First-principles data

At the SOGGA level, Mo replacing Ru (MoRu) in Ni<sub>3</sub>RuTi<sub>4</sub> in P4/mmm, No. 123 (1-in-4 replacement) (remark: doubtful: it includes the strain energy of another functional's geometry) shows a substitution energy of 0.8 eV. At the r2SCAN level, a neutral missing Sr atom (VSr) in SrLi<sub>2</sub>AsH in Cmcm, No. 63 (supercell of 40 atoms) shows an average outward breathing displacement of the defect's nearest neighbours of 0.078 Å and a maximum host-atom displacement Δr<sub>max</sub> of 0.418 Å. According to PBEsol+DMFT, WRuO<sub>5</sub> in Pmma, No. 51 has a maximum long-time d-shell magnetic moment in the paramagnetic phase of 0.239 Bohr magnetons, a largest instantaneous d-shell magnetic moment of 1.554 Bohr magnetons and a quasi-particle mass in units of the bare band mass of 1.230. At the r2SCAN+rVV10 level, a nanosheet of CoAgCl<sub>3</sub> in Cmc2<sub>1</sub>, No. 36 (1L nanosheet) (remark: not the ground state) shows an ionization potential (IP) of 6.6 eV. At the r2SCAN+SOC level, a neutral missing Ti atom (VTi) (next to 3 Ni, 7 Si and 2 Ti) in Ni<sub>3</sub>Ti<sub>3</sub>HfSi<sub>5</sub> in Pm, No. 6 (supercell of 24 atoms) shows an average DOS within approximately ±0.4 eV of the Fermi level of 0.618 states/eV per atom. At the HSE06 level, Hg replacing Zn (HgZn) (site 3 of 3) in Zn<sub>9</sub>Ca<sub>2</sub>Sr in C2/m, No. 12 (1-in-27 replacement) shows an average DOS within approximately ±0.4 eV of the Fermi level of 0.364 states/eV per atom. According to BEEF-vdW, IrRh5Pt4 in P4/mmm has an average DOS within approximately ±0.4 eV of the Fermi level of 1.623 states/eV per atom. At the vdW-DF3-opt1 level, ZnRu<sub>2</sub>W in P4/mmm, No. 123 (remark: doubtful: it includes the strain energy of another functional's geometry) shows an enthalpy of formation of -0.1 eV per atom. At the r2SCAN level, the (010) surface plane of Ru<sub>2</sub>BaGe<sub>2</sub> in Fddd, No. 70 (13.1 Å thick) shows a work function of 3.8 eV. At the PET-OMat-S (machine-learned potential) level, Pd2AgCu3 in P4/mmm shows a second-order elastic constant C<sub>44</sub> of 83.54 GPa and a Poisson's ratio (Voigt–Reuss–Hill average) of 0.381. At the DD-r2SCANH level, Al<sub>2</sub>In<sub>2</sub>SSe<sub>3</sub> in Pm, No. 6 shows a calculated band gap of 2.2 eV. At the r2SCAN+D3(BJ) level, Ir<sub>3</sub>Na<sub>3</sub>Cs<sub>6</sub>O<sub>2</sub>Cl<sub>16</sub> in P1, No. 1 (intermediate defect pair) shows a net spin magnetization integrated over the cell of 2 Bohr magnetons, a max. atomic spin moment m<sub>s</sub> of 0.487 Bohr magnetons and an E<sub>int</sub> of the pair (< 0 for attraction) of -0.035 eV.